DFT results

SCAN gives a 2D form of SnCdSSe (same cell size and shape as SnGeSSe) (remark: doubtful) an electron work function of 3.67 eV.
DFT-PBE gives Nb4AsP3 (space group C2) (+1.5% biaxial strain in the (001) plane, other dimensions held) an E_strained − E_unstrained of 9.431 meV per atom and an average in-plane stress (σ_xx + σ_yy)/2 (tensile > 0) of 6.208 GPa.
rigid-ion Morse (force field) gives orthorhombic GeSi2O6 (space group C222, orthorhombic) (-1.5% (001) biaxial strain) an E_strained − E_unstrained of 2.774 meV per atom and an average in-plane stress (σ_xx + σ_yy)/2 (tensile > 0) of -2.001 GPa.
PET-OMat-S (machine-learned potential) predicts that HInO2 (space group Pmn21) (+1.5% uniaxial strain along [001]) has an E_strained − E_unstrained of 1.060 meV per atom and a stress along the uniaxial loading direction (positive for tension) of 2.222 GPa.
PW91 gives tetragonal Pb3SnHf2O9 (space group P4/mmm, tetragonal) (remark: doubtful) a directional harmonic mean hole mass ⟨1/m_h*⟩⁻¹ of 1.727 m0.
r2SCAN+rVV10 gives SnZnO2 (space group P4mm) (at 4.5 GPa) an electron effective mass of 0.41 m0.
DFT-r2SCAN gives orthorhombic Rb2TaNbO6 (space group Pmm2, orthorhombic) (P = 10 GPa) an a-axis length of 3.973 Å, a lattice parameter b of 5.638 Å, a c-axis length of 5.642 Å, a density of 7.106 g/cc, a mean distance to the closest neighbouring atom of 2.112 Å and a distance from niobium to the closest atom in its first coordination shell of 1.927 Å.
As measured, unstrained CrF3 (rhombohedral VF3 type, R-3c) has an ordered moment of 3 μB (for Cr, neutron diffraction). DFT-PBE predicts that rhombohedral chromic fluoride (space group R-3c, rhombohedral) (+1.2% (0001) biaxial strain) has a largest atomic spin magnetic moment of 2.837 Bohr magnetons.